Computed values

| Compound | Symmetry | Method | Density of states at the Fermi level [per eV per atom] |
|---|---|---|---|
| PdPt$_{4}$Cu$_{4}$ | I4/mmm | r²SCAN | 0.57 |